Calculated properties

Task: estimate the HISS result for a neutral In-site vacancy (next to 4 In, 7 Mg and 1 Zn) in ordered Mg0.8Zn0.2In (No. 2) (calculated in a cell of 30 atoms).
Answer: average DOS within approximately ±0.4 eV of the Fermi level 0.328 states/eV per atom

Q: What does DFT-HSE06 give for the (100) surface of FeCo8 (I4/mmm) (3.7 Å film) (remark: doubtful: the run may have ended in a false, metastable or unconverged electronic or spin state)?
A: The magnetization M is 2.1 Bohr magnetons per atom.

Task: estimate the DFT-r2SCAN result for CaYAgAl (110) (No. 216) (t_film = 7.7 Å).
Answer: workfunction 3.5 eV

Task: estimate the PET-OMat-S (machine-learned potential) result for Mo2IrCo (No. 123) (remark: without LO-TO splitting).
Answer: top zone-centre optical mode 254 cm-1

Task: estimate the DFT-r2SCAN result for CsK3Cu2P2 (No. 6).
Answer: cell parameter a 6.006 Å, unit-cell edge length b 5.825 Å and unit-cell parameter c 6.716 Å

Q: What does r2SCAN+SOC give for ordered Ta0.5Nb0.5C (100) (No. 129) (t_film = 7.9 Å) (remark: doubtful: it includes the strain energy of another functional's geometry)?
A: The E_surf is 3.4 J m⁻².

Q: What does PBEsol+DMFT give for W-site vanadium (site 2 of 3) in Ta3W3C2N4 (No. 156) (8.33% V doping)?
A: The largest long-lived d-shell local moment in the paramagnetic state is 0.059 μ_B and the largest instantaneous d-electron local moment is 1.681 μ_B.

Q: What does DFT-PBEsol give for Ti3NbC2N2 (No. 160)?
A: The average DOS within approximately ±0.2 eV of the Fermi level is 0.358 states/eV per atom, the G_Hill is 199.8 GPa, the VRH-averaged elastic modulus E is 488.2 GPa, the C11 is 549.7 GPa, the C12 is 149.0 GPa and the C13 is 178.1 GPa.

Task: estimate the DFT-PBEsol result for Co2PtNi3 (010) (No. 38) (t_film = 6.4 Å).
Answer: mean distance to the closest neighbouring atom 2.371 Å, slab thickness between the outermost nuclei 5.214 Å and smallest interatomic separation 2.309 Å

Q: What does MS-PBEl give for Cr substituting for Ge in Ni2Ge (P63/mmc) (16.7% Cr)?
A: The average DOS within approximately ±0.4 eV of the Fermi level is 0.646 states/eV per atom, the spin polarisation near the Fermi level is 11.47 %, the net spin magnetisation per cell is 3.608 μ_B and the largest atomic spin magnetic moment is 2.933 μ_B.

Task: estimate the SevenNet-0 (machine-learned potential) result for HgZn3STe3 (010) (No. 38) (t_film = 12.7 Å).
Answer: E_surf 0.2 J m⁻²

Task: estimate the DFT-r2SCAN result for a neutral vanadium-site vacancy in V3Mo5 (No. 229) (Mo-rich limit, 32-atom supercell).
Answer: E_f 3.7 eV

Task: estimate the PET-OMAD-S (machine-learned potential) result for ordered Sc0.2In0.8N (No. 8).
Answer: volume 15 Å^3/atom

Q: What does DFT-r2SCAN give for half-Heusler YbPtSb (110) (t_film = 4.6 Å)?
A: The workfunction is 3.3 eV.

Q: What does DFT-HSE06 give for CrB-type vanadium monoboride (100) (No. 63) (t_film = 9.0 Å) (remark: doubtful: it includes the strain energy of another functional's geometry)?
A: The E_surf is 4.9 J m⁻².

Task: estimate the DFT-PBEsol result for Se-site P (2-fold site) in Ag2TeSe4 (No. 55) (substitution level 1/16).
Answer: substitution energy E_sub 0.0 eV

Q: What does DFT-HSE06 give for GaAlAsSb (11-20) (No. 160) (t_film = 4.2 Å)?
A: The theoretical electronic band gap is 2.2 eV.

Q: What does DFT-r2SCAN give for Ra2CaPtO6 (Fm-3m)?
A: The average DOS within approximately ±0.4 eV of the Fermi level is 0.654 states/eV per atom.

Task: estimate the r2SCAN+D3(BJ) result for CdSnZn2O4 (Pm) (remark: doubtful: a label or description may not fit the structure that was computed).
Answer: cell parameter a 4.818 Å, unit-cell edge length b 3.345 Å and unit-cell parameter c 7.220 Å

Q: What does DFT-r2SCAN give for Li2BaSrP2 (C2/m)?
A: The volume is 24 Å^3/atom.

Q: What does WC give for GaAlS2Se (010) (No. 8) (t_film = 7.5 Å) (remark: doubtful: it includes the strain energy of another functional's geometry)?
A: The E_surf is 0.4 J m⁻².

Q: What does DFT-r2SCAN give for WRhPt (No. 107)?
A: The volume is 15 Å^3/atom.

Task: estimate the r2SCAN+rVV10 result for CoPt2 (001) (No. 141) (t_film = 17.2 Å).
Answer: workfunction 5.3 eV

Task: estimate the DFT-PBEsol result for VPd6Au2 (C2/m).
Answer: heat of formation -0.2 eV atom⁻¹

Task: estimate the DFT (LDA) result for D1a WNi4 (remark: doubtful: it includes the strain energy of another functional's geometry).
Answer: heat of formation -0.1 eV atom⁻¹

Task: estimate the WC result for RuRh2Co2 (No. 156).
Answer: average DOS within approximately ±0.4 eV of the Fermi level 1.242 states/eV per atom, spin polarisation near the Fermi level -6.74 % and largest atomic spin magnetic moment 1.693 μ_B

Task: estimate the DFT-HSE06 result for RhNi (100) (No. 141) (t_film = 7.2 Å) (remark: doubtful: the cells may be in different spin or electronic states, so their differences needn't come from the stated change).
Answer: workfunction 5.1 eV

Q: What does mBEEF give for a neutral Mn-on-Rh antisite defect (next to 2 Ge and 6 Mn) in Mn2Rh3Ge (No. 164) (relative to the pure elements, supercell of 36 atoms) (remark: doubtful: it includes the strain energy of another functional's geometry)?
A: The E_f is 2.0 eV.

Task: estimate the vdW-DF3-opt2 result for LaNiAu2 (010) (No. 63) (t_film = 14.6 Å) (remark: doubtful: it includes the strain energy of another functional's geometry).
Answer: E_surf 1.3 J m⁻²

Task: estimate the DFT-r2SCAN result for Ni substituting for Co in MnCoPtZn (F-43m) (1 in 8).
Answer: average DOS within approximately ±0.4 eV of the Fermi level 0.560 states/eV per atom, spin polarisation near the Fermi level -28.95 %, net spin magnetisation per cell 39.85 μ_B and largest atomic spin magnetic moment 3.695 μ_B

Task: estimate the HISS result for Ru-site Pb in Ba2LaRuO6 (No. 148) (substitution level 1/4) (remark: not the ground state).
Answer: theoretical largest E_g near the Fermi energy 2.836 eV, theoretical energy gap between occupied and unoccupied states 0.000 eV, net spin magnetisation per cell 10 μ_B and largest atomic spin magnetic moment 1.995 μ_B

Task: estimate the DFT-r2SCAN result for Hf5Ru4Co (No. 123).
Answer: volume 17 Å^3/atom